pair of neutral Xe and Pb atoms in vacuum, lowest electronic state found, classical scattering by the repulsive part of the potential, by centre-of-mass energy | scalar-relativistic PBE0 (remark: not checked against measurements) | transport cross section at 100 eV 6.47 Å² | transport cross section at 300 eV 4.13 Å² | transport cross section at 1000 eV 2.39 Å² | transport cross section at 3000 eV 1.32 Å²
the gas-phase reaction Ge(NH2)2 → Ge(NH2) + NH2 | CCSD(T)//PBE0-D3(BJ) (remark: not checked against measurements) | BDE_298 350.3 kJ mol⁻¹